Computed values

Within DFT-r2SCAN, an In atom (bonded to 6 O at 2.10 to 2.46 Å) in non-crystalline In–Ga–Zn oxide with [In]:[Ga]:[Zn] = 1:2:1 (melt-quench model no. 4, without defects) (remark: such values missed their lab check, which had only other elements; a learned potential made the glass) is found to have an indium-115 quadrupolar coupling C_Q of -218 MHz and an electric-field-gradient (EFG) asymmetry η of 0.18. Within DFT-r2SCAN, an In atom (bonded to 6 O; 3.70 Å from the defect) at an O vacancy holding one H (charge +1; as H on metal; the missing O was bonded to 1 In, 1 Ga and 2 Zn; nearest metals Ga at 1.9 Å, In at 2.3 Å, Zn at 2.6 Å, Zn at 3.1 Å and In at 3.6 Å) in am-InGaZnO<sub>4</sub> (remark: such values missed their lab check, which had only other elements; a learned potential made the glass; includes a lasting rearrangement of the glass) is found to have an indium-115 quadrupolar coupling C_Q of -144 MHz and an electric-field-gradient (EFG) asymmetry η of 0.72. An In atom (bonded to 5 O at 2.07 to 2.21 Å) in non-crystalline In–Ga–Zn oxide with [In]:[Ga]:[Zn] = 2:1:1 (melt-quench model no. 2, without defects) was studied in LAK on r2SCAN geometries (remark: such values missed their lab check, which had only other elements; a learned potential made the glass), where its indium-115 quadrupolar coupling C_Q equals -202 MHz. An In atom (bonded to 6 O; 3.85 Å from the defect) at an O vacancy (charge +2; the missing O was bonded to 3 In and 1 Zn; nearest metals Zn at 2.5 Å, In at 2.6 Å, In at 2.7 Å, In at 2.7 Å and In at 3.0 Å) in amorphous In-Zn oxide (In:Zn = 5:1) was studied in LAK on r2SCAN geometries (remark: such values missed their lab check, which had only other elements; a learned potential made the glass), where its indium-115 quadrupolar coupling C_Q equals 219 MHz. An In atom (bonded to 7 O at 2.17 to 2.63 Å) in non-crystalline In–Ga–Zn oxide with [In]:[Ga]:[Zn] = 4:1:1 (melt-quench model no. 4, without defects) was studied in HSE06 on r2SCAN geometries (remark: such values missed their lab check, which had only other elements; a learned potential made the glass; the sign means little, as η is near 1), where its indium-115 quadrupolar coupling C_Q equals 165 MHz. An In atom (bonded to 6 O at 2.10 to 2.27 Å) in non-crystalline In–Ga–Zn oxide with [In]:[Ga]:[Zn] = 3:2:1 (melt-quench model no. 1, without defects) was studied in LAK on r2SCAN geometries (remark: such values missed their lab check, which had only other elements; a learned potential made the glass), where its indium-115 quadrupolar coupling C_Q equals 139 MHz. Within HSE06 on r2SCAN geometries, an In atom (bonded to 5 O; 3.12 Å from the defect) at an O vacancy holding one H (charge +1; as H on metal; the missing O was bonded to 2 In and 1 Ga; nearest metals In at 2.0 Å, In at 2.1 Å, Ga at 2.8 Å, In at 3.1 Å and Ga at 3.2 Å) in amorphous In-Ga-O with In:Ga = 2:1 (remark: such values missed their lab check, which had only other elements; a learned potential made the glass; includes a lasting rearrangement of the glass) is found to have an indium-115 quadrupolar coupling C_Q of 151 MHz. Within DFT-r2SCAN, an In atom (bonded to 6 O at 2.13 to 2.26 Å) in amorphous In-Zn-O with In:Zn = 1:1 (melt-quench model no. 2, without defects) (remark: such values missed their lab check, which had only other elements; a learned potential made the glass) is found to have an indium-115 quadrupolar coupling C_Q of -150 MHz and an electric-field-gradient (EFG) asymmetry η of 0.33. An In atom (bonded to 6 O; 2.73 Å from the defect) at interstitial H (charge +1; as a hydroxyl; nearest metals In at 2.6 Å, In at 2.7 Å, Zn at 2.9 Å, In at 2.9 Å and In at 3.1 Å) in amorphous In-Ga-Zn oxide (In:Ga:Zn = 3:1:1) was studied in HSE06 on r2SCAN geometries (remark: such values missed their lab check, which had only other elements; a learned potential made the glass), where its indium-115 quadrupolar coupling C_Q equals -251 MHz. An In atom (bonded to 5 O at 2.10 to 2.25 Å) in amorphous In-Ga-Zn oxide (In:Ga:Zn = 1:1:2) (defect-free, quenched sample 1) was studied in DFT-r2SCAN (remark: such values missed their lab check, which had only other elements; a learned potential made the glass; the sign means little, as η is near 1), where its indium-115 quadrupolar coupling C_Q equals 212 MHz and its electric-field-gradient (EFG) asymmetry η equals 0.92. An In atom (bonded to 5 O; 2.91 Å from the defect) at interstitial H (charge -1; as H on metal; nearest metals Zn at 1.7 Å, In at 1.9 Å, Zn at 2.5 Å, In at 2.9 Å and Zn at 3.2 Å) in non-crystalline In–Ga–Zn oxide with [In]:[Ga]:[Zn] = 1:1:4 was studied in DFT-r2SCAN (remark: such values missed their lab check, which had only other elements; a learned potential made the glass; usually not the lowest form at this charge), where its indium-115 quadrupolar coupling C_Q equals 101 MHz and its electric-field-gradient (EFG) asymmetry η equals 0.85. An In atom (bonded to 5 O; 3.06 Å from the defect) at an O vacancy (charge 0; the missing O was bonded to 3 In and 1 Zn; nearest metals In at 1.8 Å, Zn at 1.8 Å, In at 2.5 Å, In at 3.1 Å and Zn at 3.6 Å) in non-crystalline In–Ga–Zn oxide with [In]:[Ga]:[Zn] = 4:2:3 was studied in LAK on r2SCAN geometries (remark: such values missed their lab check, which had only other elements; a learned potential made the glass; the sign means little, as η is near 1), where its indium-115 quadrupolar coupling C_Q equals 236 MHz. Within LAK on r2SCAN geometries, an In atom (bonded to 5 O and 1 H; to 5 O without the defect; 2.09 Å from the defect) at interstitial H (charge -1; as H on metal; nearest metals In at 1.9 Å, In at 2.1 Å, In at 3.6 Å, In at 3.7 Å and In at 3.8 Å) in amorphous In-Zn-O with In:Zn = 2:1 (remark: such values missed their lab check, which had only other elements; a learned potential made the glass; usually not the lowest form at this charge) is found to have an indium-115 quadrupolar coupling C_Q of -134 MHz. Within LAK on r2SCAN geometries, an In atom (with a share of the trapped electrons; neighbours O at 2.17, 2.18, 2.20, 2.29 and 2.34 Å; nearest metal In at 2.83 Å; 4.95 Å from the defect) at interstitial H (charge -1; as a hydroxyl; nearest metals Ga at 2.4 Å, Zn at 2.4 Å, Ga at 2.6 Å, In at 2.8 Å and Zn at 2.9 Å) in non-crystalline In–Ga–Zn oxide with [In]:[Ga]:[Zn] = 2:2:1 (remark: such values missed their lab check, which had only other elements; a learned potential made the glass; it may ionize in a larger cell; metals trap two of the electrons, and in HSE06 such forms are almost never as stable as charge +1) is found to have an indium-115 quadrupolar coupling C_Q of 186 MHz and an electric-field-gradient (EFG) asymmetry η of 0.22. An In atom (bonded to 6 O at 2.10 to 2.34 Å) in am-In<sub>2</sub>O<sub>3</sub> (melt-quench model no. 3, without defects) was studied in HSE06 on r2SCAN geometries (remark: such values missed their lab check, which had only other elements; a learned potential made the glass), where its indium-115 quadrupolar coupling C_Q equals 158 MHz. Within r2SCAN with semicore states, an In atom (bonded to 6 O at 2.12 to 2.26 Å) in non-crystalline In–Ga–Zn oxide with [In]:[Ga]:[Zn] = 5:1:6 (melt-quench model no. 4, without defects) (remark: such values missed their lab check, which had only other elements; a learned potential made the glass) is found to have an indium-115 quadrupolar coupling C_Q of -183 MHz. An In atom (bonded to 5 O; 3.90 Å from the defect) at an O vacancy holding one H (charge +1; as H on metal; the missing O was bonded to 1 In, 2 Ga and 1 Zn; nearest metals Ga at 1.8 Å, Zn at 2.0 Å, Ga at 2.3 Å, In at 2.6 Å and In at 3.3 Å) in non-crystalline In–Ga–Zn oxide with [In]:[Ga]:[Zn] = 2:1:3 was studied in DFT-r2SCAN (remark: such values missed their lab check, which had only other elements; a learned potential made the glass), where its indium-115 quadrupolar coupling C_Q equals 280 MHz and its electric-field-gradient (EFG) asymmetry η equals 0.48. Within LAK on r2SCAN geometries, an In atom (bonded to 6 O at 2.07 to 2.65 Å) in amorphous In-Ga oxide (In:Ga = 1:1) (defect-free, quenched sample 1) (remark: such values missed their lab check, which had only other elements; a learned potential made the glass) is found to have an indium-115 quadrupolar coupling C_Q of 232 MHz. An In atom (bonded to 5 O; to 6 O without the defect; 2.22 Å from the defect) at an O vacancy (charge +2; the missing O was bonded to 3 In; nearest metals In at 1.9 Å, In at 2.2 Å, In at 2.6 Å, In at 3.5 Å and In at 3.7 Å) in amorphous In-Ga-Zn oxide (In:Ga:Zn = 10:1:1) was studied in HSE06 on r2SCAN geometries (remark: such values missed their lab check, which had only other elements; a learned potential made the glass; the structure isn't a minimum in HSE06; includes a lasting rearrangement of the glass), where its indium-115 quadrupolar coupling C_Q equals -167 MHz. An In atom (bonded to 6 O; 3.85 Å from the defect) at an O vacancy holding one H (charge -1; as H on metal; the missing O was bonded to 2 Ga and 1 Zn; nearest metals Zn at 1.7 Å, Ga at 1.8 Å, Ga at 2.6 Å, Zn at 2.9 Å and In at 3.2 Å) in non-crystalline In–Ga–Zn oxide with [In]:[Ga]:[Zn] = 2:1:2 was studied in HSE06 on r2SCAN geometries (remark: such values missed their lab check, which had only other elements; a learned potential made the glass; it may ionize in a larger cell; metals trap two of the electrons, and in HSE06 such forms are almost never as stable as charge +1; includes a lasting rearrangement of the glass), where its indium-115 quadrupolar coupling C_Q equals -149 MHz. An In atom (bonded to 6 O; to 5 O without the defect; 2.60 Å from the defect) at an O vacancy (charge +2; the missing O was bonded to 3 In and 1 Ga; nearest metals In at 2.3 Å, In at 2.3 Å, Ga at 2.5 Å, In at 2.6 Å and In at 3.4 Å) in non-crystalline In–Ga–Zn oxide with [In]:[Ga]:[Zn] = 5:1:3 was studied in LAK on r2SCAN geometries (remark: such values missed their lab check, which had only other elements; a learned potential made the glass), where its indium-115 quadrupolar coupling C_Q equals -235 MHz. An In atom (bonded to 5 O; 3.82 Å from the defect) at an O vacancy holding one H (charge +1; as H on metal; the missing O was bonded to 3 In; nearest metals In at 2.0 Å, In at 2.0 Å, In at 2.2 Å, Ga at 3.5 Å and Zn at 3.7 Å) in non-crystalline In–Ga–Zn oxide with [In]:[Ga]:[Zn] = 3:1:2 was studied in HSE06 on r2SCAN geometries (remark: such values missed their lab check, which had only other elements; a learned potential made the glass), where its indium-115 quadrupolar coupling C_Q equals 270 MHz.